DFT results

Crystal; Space group; Functional; Result
GaS; R3m; r2SCAN+rVV10; effective mass of electrons 0.48 mₑ
C15H10AgN5O4; P21; r2SCAN+rVV10; "effective mass of electrons along the crystallographic a axis 3.5 mₑ; electron effective mass m_e* along the b direction 7.4 mₑ"
Cu₃Ni₃Se₈; R3̄m; DFT-HSE06; "max abs(m) in Ni atomic spheres 1.01 μB; max abs(m) in Cu atomic spheres 0.16 μB; max abs(m) in Se atomic spheres 0.14 μB"
Cu2InRuO6; C2/c; r2SCAN+U; "average Bader volume per Cu atom 11.2 Å3; average Bader volume per In atom 11.7 Å3; average Bader volume per Ru atom 9.9 Å3; average Bader volume per O atom 12.5 Å3"
Zn₃V₉O₁₆; C2; r2SCAN+U; "minimum V–O interatomic distance 1.91 Å; minimum Zn–O interatomic distance 1.95 Å"
CaPtSn₂; Cmcm; DFT-r2SCAN; "per-atom electron population of the occupied Pt(5d) states 9.1; Pt 5d-band center vs. E_F (occupied states) -3.84 eV; per-atom electron population of the occupied Sn(5s) states 1.6; Sn 5s-band center vs. E_F (occupied states) -7.65 eV; per-atom electron population of the occupied Sn(5p) states 3.0; Sn 5p-band center vs. E_F (occupied states) -3.39 eV"
La₄Ni₂Hg₃; P2/m; DFT-r2SCAN; "interband contribution to ε_2 at 3 eV 10; interband contribution to ε_2 at 5 eV 6.1"
Li₂BeI₄; I4̄2m; r2SCAN+rVV10; "in-plane (ab) hole effective mass 1.5 mₑ; m_h* (∥ c) 1.1 mₑ"
Sc₇Fe₂Te₂; Imm2; DFT-r2SCAN; volume per atom 22 Å3/atom
Cs2La2Te3S; P3m1; r2SCAN+rVV10; "energy above the convex hull 21 meV/atom; E_coh per atom 4.42 eV per atom; density 5.01 g cm⁻³; spin-orbit-corrected formation energy per atom -1.844 eV per atom"
NiRuGa₂; Fm3̄m; DFT-r2SCAN; "real part of the dielectric function at 633 nm 1.4; dielectric loss factor ε″ at 633 nm wavelength 18"
Zr2GaC; R3m; DFT-r2SCAN; "real part of the dielectric function at 633 nm 3.3; dielectric loss factor ε″ at 633 nm wavelength 14"
YZn₃Ga; I4mm; DFT-r2SCAN; "main component V_zz of the EFG tensor at Y 4.13 ×10²¹ V/m²; η_Q(Y) 0.00; main component V_zz of the EFG tensor at Ga 1.95 ×10²¹ V/m²; η_Q(Ga) 0.00; magnitude of the Ga quadrupole coupling constant 8.04 MHz; highest pure quadrupole resonance frequency of gallium 4.02 MHz"
CrSnSe₂; P2₁/m; r2SCAN+rVV10; "chromium 3d density of states at the Fermi energy per eV per chromium atom 0.15; tin 5s density of states at the Fermi energy per eV per tin atom 0.092; tin 5p density of states at the Fermi energy per eV per tin atom 0.34; selenium 4p density of states at the Fermi energy per eV per selenium atom 0.35"
Fr₂RbGdCl₆; Fm3̄m; r2SCAN + spin-orbit coupling; local orbital moment on Gd for spin quantisation along the a axis 0.013 μB
Ca3Ag3Zn8; Immm; DFT-r2SCAN; "spectral width of the indefinite-permittivity range 0.00 eV; interband ε_2 averaged over 800–2500 nm 49"